Simulation summary

PBE predicts that SrPt2Si [Cmcm] has a volumetric mass density of 10.06 g/cm^3, an atomisation energy per atom of 5.15 eV/atom and a density of states at the Fermi level of 0.43 per eV per atom.
a test of r2SCAN+U's magnetic order (no splitting calculated) gives ReO3-type iron(III) fluoride [Pm-3m] an average altermagnetic splitting ⟨ΔE⟩ from HSE06 of 0.000 eV.
r2SCAN predicts that Cs2SrCaBi2 [P21/m] has a volume of 44.2 A^3/atom.
r2SCAN+rVV10 predicts that KNbI3 [C2/m] has a net magnetization of 0.00 μB/atom.
r2SCAN gives KBe2PS [I4mm] a volumetric mass density of 2.25 g/cm^3.
HSE06 predicts that TlVHBr2 [Cmcm] has a net magnetization of 0.00 μB/atom.
r2SCAN predicts that Ta2NiP [Amm2] has a volumetric mass density of 13.15 g/cm^3, an atomisation energy per atom of 6.73 eV/atom and a density of states at the Fermi level of 0.435 per eV per atom.
HSEsol predicts that Zr3Te2S2Cl4 [P2/m] has a volume of 29.0 A^3/atom.